{"formula": "non-crystalline In–Ga–Zn oxide with [In]:[Ga]:[Zn] = 3:1:2", "case": "O atom (bonded to 2 In and 1 Ga at 1.88 to 2.13 Å), sample 7, generated by quenching, no defect introduced", "xc": "r2SCAN with semicore states", "remark": "such values missed their lab check; a learned potential made the glass", "¹⁷O quadrupolar coupling constant C_Q [MHz]": 3.31}
{"formula": "Y2Ru3Ge5", "sg": "Ibam", "case": "r2SCAN structure, axes c < a < b", "xc": "r2SCAN", "average carrier speed at the Fermi level [×10⁵ m/s]": 3.68}
{"formula": "amorphous indium gallium oxide with an atomic In:Ga ratio of 2:1", "case": "O atom (neighbours Ga at 1.87 Å (which has 3 O), Ga at 2.08 Å (6 O), In at 2.19 Å (5 O), In at 2.39 Å (6 O); 2.68 Å from the defect) at an O vacancy (charge +1; the missing O was bonded to 2 In and 1 Ga; nearest metals Ga at 1.8 Å, In at 2.2 Å, In at 2.6 Å, In at 3.2 Å and In at 3.4 Å)", "xc": "r2SCAN", "remark": "not checked against measurements; a learned potential made the glass; it may ionize in a larger cell; this form is never the stable one in HSE06", "¹⁷O isotropic hfcc [MHz]": -67.1, "¹⁷O hyperfine principal value (smallest in magnitude) [MHz]": -58.0, "¹⁷O hyperfine principal value (intermediate in magnitude) [MHz]": -58.3, "principal value of A(¹⁷O) with the largest magnitude [MHz]": -84.8}
{"formula": "gaseous Cd2I4 in the saturated vapor over solid CdI2", "case": "layered structure, space group P-3m1, 1 formula unit per primitive cell", "xc": "rev-vdW-DF2", "remark": "this method missed its lab check on differences between like compounds; melting and decomposition are ignored; this functional's sublimation energies depend on the pseudopotentials", "vapor mole fraction yi at P_sat = 1 Torr": 0.0050}
{"formula": "bare Mo(110)", "case": "MoOF4 adsorbed on a full inhibitor layer of acetylacetone (enol) (bound by Hacac → C5H7O2* + ½ H2; 3.3 per nm²), 1.54 nm² cell", "xc": "r2SCAN+rVV10", "remark": "the adsorbed precursor is ionized, so this holds only at about one per cell", "shortest fluorine–hydrogen distance, from the molecule to an inhibitor [Å]": 2.22, "height of the precursor Mo atom above the topmost heavy atom of the undisturbed layer [Å]": 2.5, "q_Bader of the adsorbed molecule [e]": -0.75}
{"formula": "reaction of HCl with SiF2(OSiH3)2 in water to give SiF2Cl(OSiH3) and SiH3(OH)", "case": "in pure water, 1 M undissociated molecules, continuum solvation only", "xc": "LC-ωPBE-D3(BJ)/SMD//B3LYP-D4", "remark": "checked against only a few measurements", "free-energy change ΔG from reactants to products at 25 °C [kJ/mol]": 30.9}
{"formula": "amorphous InGaZnO4 of low density (5.24 g/cm³)", "case": "O atom (bonded to 1 In, 1 Ga and 1 Zn; 3.02 Å from the defect) at an O vacancy (charge +2; the missing O was bonded to 2 In and 1 Ga; nearest metals In at 2.4 Å, Ga at 2.5 Å, In at 2.6 Å, Ga at 3.2 Å and In at 3.4 Å)", "xc": "r2SCAN", "remark": "such values missed their lab check; a learned potential made the glass", "¹⁷O quadrupolar coupling constant C_Q [MHz]": 5.38, "EFG asymmetry parameter η": 0.18}
{"formula": "the gas-phase dissociation InCl3(NH3)⁺ → InCl3⁺ + NH3", "xc": "ωB97M-V//ωB97X-D3(BJ)", "remark": "not checked against measurements", "dissociation energy D_0 [eV]": 2.09}
{"formula": "ordered Hf0.5Zr0.5O2", "sg": "Pc, No. 7", "case": "O_i–Si_Hf center, polar orthorhombic phase, Hf and Zr in alternate (001) planes, charge -2, on the O site with 2 Hf at 2.04 to 2.13 Å and 1 Zr at 2.17 Å and the O site with 2 Zr at 2.03 to 2.16 Å and 1 Hf at 2.13 Å, atom: O with 1 Si at 1.66 Å, 1 Hf at 2.18 Å and 1 Zr at 2.24 Å, part of the defect", "xc": "HSE06 ΔSCF on r2SCAN geometries", "remark": "such values missed their lab check", "O 1s core-level binding energy shift relative to the average over O sites in the perfect crystal [eV]": -0.18}
{"formula": "Si2N2O (amorphous)", "case": "reaction Si-N + H2O → Si-OH + H-N of one molecule with one Si-N bond, one site picked for a low product, d(Si–N) = 1.87 Å, CN(attacked Si) = 1 O + 3 N, CN(leaving N) = 3 Si, ∠Si–N–Si = 89° and 153° to this bond", "xc": "rev-vdW-DF2 on r2SCAN+rVV10 geometries", "remark": "barely checked against measurements; a learned potential made the glass; probably about 0.2 eV too low, to judge by coupled cluster on molecules; the highest of 2 saddles; a higher saddle may lie on the way", "TS energy (relative to the isolated molecule and bare glass) [eV]": 0.78, "activation barrier ΔE‡ referenced to the molecule's most stable precursor state at the bond [eV]": 1.18}
{"formula": "an O vacancy near the interface of amorphous Al2O3 on amorphous SiO2", "case": "1.2 Å into the amorphous Al2O3 from interface 2, at a site bonded to 2 Al", "xc": "HSE06", "remark": "one site in one model; includes a wider rearrangement of the stack; not converged with the cell's size; a lower structure may be missing; this method missed its lab check", "U_eff = E(q+1) + E(q−1) − 2E(q) at q = +1 [eV]": -0.80}
{"formula": "low quartz (silicon(IV) oxide)", "case": "Ge_Si–B_Si center, charge +1, spin 1, about C1 symmetry, nucleus: O with 1 B at 1.45 Å and 1 Si at 1.68 Å, 2.36 Å from the atom with the most spin", "xc": "r2SCAN on HSE06 geometries", "remark": "HSE06, which gave the structure, may spread the hole too far", "CQ(¹⁷O) [MHz]": 7.92, "local spin population from Voronoi analysis [electrons]": 0.470}
{"formula": "(1 0 2) platinum monosilicide surface", "sg": "Pnma, No. 62", "case": "outer planes as cut: Pt/Si/Pt/Pt at depths of 0.0/0.1/0.7/1.3 Å, axes: 5.7 × 3.6 × 6.0 Å", "xc": "rev-vdW-DF2", "remark": "not checked against measurements", "work function Φ [eV]": 4.8, "measured": "PtSi (Pnma): work function = 4.97 eV"}
{"formula": "Si3Ge (P-4m2) with P on 12.5% of the Ge sites (1.5×10²¹ cm⁻³)", "case": "ordered alloy, periodic array of neutral dopants, at the undoped r2SCAN lattice, no spin-orbit coupling", "xc": "TASK on r2SCAN geometries", "remark": "the same calculation in HSE06 missed its lab check; the sampled k-points may miss some valleys", "optical effective mass for the same electron doping modelled by a uniform neutralising background instead of dopants [m_e]": 0.450, "bare plasma energy of the jellium-doped host at the same electron density [eV]": 2.15}
{"formula": "free-standing HfO2 slab (parent phase: polar orthorhombic Pca21, orientation: (011), cation layers: 8)", "case": "polar along c, each face carrying 1 H2O per 37 Å² cell, with 1 H⁺ fewer on the positive face and 1 more on the negative face", "xc": "PBEsol on r2SCAN+rVV10 geometries", "remark": "not checked against measurements; rough, as the bare film leaves this phase", "energy change per cell on H2O uptake, relative to the bare film (negative if favourable) [eV]": -2.603}
{"formula": "antipolar orthorhombic (Pbca) Hf0.5Zr0.5O2 with S on 3.12% of the anion sites", "case": "fully relaxed, single Hf16Zr16O62S2 SQS", "xc": "r2SCAN+rVV10", "mean Hf charge state from Bader partitioning, positive for electron loss [e]": 2.71, "mean Zr charge state from Bader partitioning, positive for electron loss [e]": 2.67, "mean O charge state from Bader partitioning, positive for electron loss [e]": -1.35, "mean S charge state from Bader partitioning, positive for electron loss [e]": -1.15}